First-principles data

1. O2 adsorbed on GaAs(110), with one OH on each top Ga and one H on each top As, coverage 0.74 per nm², intact: rev-vdW-DF2//r2SCAN+rVV10 (remark: not checked against measurements; the surface is metastable, as it has a lower form; a bond of the surface opens) adsorption energy (negative if bound) -0.71 eV
2. AlH(CH3)2* on Al–Sc-terminated Al3Sc(111) with 3.0 preadsorbed Cp groups per nm², in-plane cell area 2.03 nm²: optB88-vdW//rev-vdW-DF2 (remark: the same calculation in rev-vdW-DF2 missed its lab check on clean surfaces; the surface itself rearranges; may include a further rebuilding of the surface) adsorption energy E_ads (negative = bound) -1.42 eV
3. Ru(C6H6)(chd) adsorbed on Ru(0001) precovered with 7.5 CO per nm², 1.59 nm² cell, chd: 1,3-cyclohexadiene: optB88-vdW//rev-vdW-DF2 (remark: the same calculation in rev-vdW-DF2 missed its lab check on clean surfaces) adsorption energy E_ads (negative = bound) -1.76 eV, shift in adsorption energy vs. the clean surface (positive if weaker) -0.11 eV
4. Cl2 adsorbed on the clean AlN(10-10) surface, molecular adsorption, coverage 1.08 nm⁻²: HSE06-D3//r2SCAN+rVV10 (remark: not checked against measurements; at best metastable, as a reacted form is lower in r2SCAN+rVV10) adsorption energy (negative if bound) -1.12 eV
5. Si3H8 adsorbed on Si-terminated TaSi2(10-12) precovered with 7.9 Cl per nm², 1.53 nm² cell: rev-vdW-DF2 (remark: this method missed its lab check on clean surfaces; the surface itself rearranges; the layer rearranges into a lower form than its reference; an adsorbed state may be short-lived; it may split as it lands; may include a further rebuilding of the surface) adsorption energy E_ads (negative = bound) -0.41 eV
6. CO precursor or reactant on an unpassivated monoclinic WO3(001) surface, molecular adsorption, coverage 0.92 nm⁻²: rev-vdW-DF2//r2SCAN+rVV10 adsorption energy (negative if bound) -0.50 eV
7. NiCp(NO) adsorbed on Ni-terminated δ-Ni2Si(100) (axes b < a < c) precovered with 15.3 Si per nm², 1.05 nm² cell: r2SCAN+rVV10//rev-vdW-DF2 (remark: the same calculation in rev-vdW-DF2 missed its lab check on clean surfaces) adsorption energy E_ads (negative = bound) -2.83 eV
8. pyridine on the bare ZrN(100) surface, molecular adsorption, coverage 0.73 nm⁻²: vdW-DF2 (remark: the same calculation in r2SCAN+rVV10 missed its lab check) adsorption energy (negative if bound) -1.48 eV
9. Hf(NMe2)4 adsorbed on GaN(10-10), with one NH2 on each top Ga and one H on each top N, molecular adsorption, coverage 1.01 nm⁻²: ωB97M-V//r2SCAN+rVV10 (remark: not checked against measurements) adsorption energy (negative if bound) -1.26 eV
10. CH3CHCH2 adsorbed on Si-terminated IrSi(011) (axes b < a < c) precovered with 5.1 Cl per nm², 1.57 nm² cell: optB88-vdW//rev-vdW-DF2 (remark: the same calculation in rev-vdW-DF2 missed its lab check on clean surfaces) adsorption energy E_ads (negative = bound) -0.51 eV, shift in adsorption energy vs. the clean surface (positive if weaker) 0.59 eV
11. cyclo[CH(SiH3)CHCHCHCH] adsorbed on Ni/Si-terminated NiSi(010) (axes b < a < c): rev-vdW-DF2 (remark: this method missed its lab check) adsorption energy E_ads (negative = bound) -2.68 eV, ΔE_form with SiH4, CH4 and H2 gases as the energy reference 3.31 eV
12. H2 adsorbed on the (211) face of rhodium with an existing adlayer of 2.2 EtCp/nm², in-plane cell area 1.78 nm²: RPBE//rev-vdW-DF2 (remark: the same calculation in rev-vdW-DF2 missed its lab check on clean surfaces; it may split as it lands; the search may have missed a lower arrangement of the layer) adsorption energy E_ads (negative = bound) 0.08 eV